| Compound | Symmetry | Case | Theory | Remark | Average Fermi velocity [×10⁵ m/s] |
|---|---|---|---|---|---|
| NbS3-HP | P21/m | r2SCAN structure, axes b < a < c | r2SCAN meta-GGA | without dispersion, so weakly bound layers or chains may lie too far apart | 4.83 |
| orthorhombic PdSn4 | Ccce | relaxed using the r2SCAN functional, c the shortest axis and b the longest | LAK | - | 8.16 |
| LaRu2Si2 | I4/mmm | r2SCAN structure | DFT (PBEsol) | - | 5.70 |
| tetragonal LaRu2As2 | I4/mmm | DFT-r2SCAN optimised crystal structure | HSE06 hybrid DFT | - | 6.65 |
| monoclinic BaZn2 | C2/c | r2SCAN-optimized geometry, lattice parameters a > b > c | LAK | in the main functional it relaxed into a higher symmetry | 5.69 |
| hexagonal Pd2Ge | - | DFT-r2SCAN optimised crystal structure | DFT (PBEsol) | - | 7.80 |
| hexagonal Lu5Sn3 | P6_3/mcm | DFT-r2SCAN optimised crystal structure | HSE06 hybrid DFT | - | 3.56 |
| orthorhombic TaPt2 | Cmcm | r2SCAN-optimized geometry, lattice parameters a > b > c | r2SCAN meta-GGA | - | 6.13 |
| Heusler Pd2ZrAl | Fm-3m | r2SCAN structure | r2SCAN + SOC | the lattice has imaginary phonons at 295 K in one or more functionals | 4.83 |
| rock-salt SnAs | Fm-3m | r2SCAN structure | r2SCAN meta-GGA | - | 15.2 |
| orthorhombic Sr2Rh5B4 | Fmmm | structure optimized with r2SCAN, axes chosen so that c > b > a | r2SCAN + SOC | - | 4.22 |
| orthorhombic ZrCuSn | Pnma | structure optimized with r2SCAN, axes chosen so that c > a > b | r2SCAN + SOC | - | 4.45 |
| tetragonal Pt5TlAs | P4/mmm | DFT-r2SCAN optimised crystal structure | HSE06 hybrid DFT | - | 8.87 |
| alpha-NiAs2 | - | structure optimized with r2SCAN, axes chosen so that c > b > a | DFT (PBEsol) | - | 4.07 |
| CrSi2-type HfSn2 | - | DFT-r2SCAN optimised crystal structure | r2SCAN meta-GGA | - | 7.30 |
| krutaite (CuSe2) | - | DFT-r2SCAN optimised crystal structure | LAK | - | 4.36 |
| tetragonal SrSnP | P4/nmm | DFT-r2SCAN optimised crystal structure | r2SCAN meta-GGA | without dispersion, so weakly bound layers or chains may lie too far apart | 9.15 |
| hexagonal WRh3 | P6_3/mmc | DFT-r2SCAN optimised crystal structure | LAK | - | 4.24 |
| Pt2Sn3 | P63/mmc | r2SCAN structure | LAK | - | 10.2 |
| 3R-Nb2CS2 | - | DFT-r2SCAN optimised crystal structure | HSE06 hybrid DFT | without dispersion, so weakly bound layers or chains may lie too far apart | 6.85 |
| monoclinic Ca2Pd2Ga | C2/c | crystal structure from r²SCAN, cell edges b, c, a in order of increasing length | LAK | - | 6.25 |
| orthorhombic ScPdZn | Cmcm | crystal structure from r2SCAN, cell edges a, c, b in order of increasing length | DFT (PBEsol) | - | 5.57 |
| ε1-Cu3Ge | Pmmn | crystal structure from r2SCAN, cell edges a, c, b in order of increasing length | r2SCAN meta-GGA | - | 9.66 |
| Ni2TiIn | Fm-3m | r2SCAN structure | r2SCAN + SOC | the lattice has imaginary phonons at 295 K in one or more functionals | 3.25 |
| cubic AuBe | P2_13 | DFT-r2SCAN optimised crystal structure | r2SCAN + SOC | - | 7.29 |
| orthorhombic LaNi2AsN | Cmcm | crystal structure from r2SCAN, cell edges a, c, b in order of increasing length | DFT (PBEsol) | - | 2.84 |
| cubic RbTe2O6 | Fd-3m | DFT-r2SCAN optimised crystal structure | HSE06 hybrid DFT | its Fermi surface is small, so slight doping could change this greatly | 7.08 |
| CaBe2Ge2 | P4/nmm | r2SCAN structure | DFT (PBEsol) | - | 11.7 |
| orthorhombic TiCuGe | Pnma | structure optimized with r2SCAN, axes chosen so that c > a > b | DFT (PBEsol) | - | 2.31 |
| tetragonal AuTl2 | I4/mcm | DFT-r2SCAN optimised crystal structure | r2SCAN + SOC | - | 8.71 |
| filled skutterudite Co4SnSb12 | - | DFT-r2SCAN optimised crystal structure | r2SCAN meta-GGA | - | 4.83 |
| tetragonal Y2Cu2In | P4/mbm | DFT-r2SCAN optimised crystal structure | r2SCAN + SOC | - | 4.19 |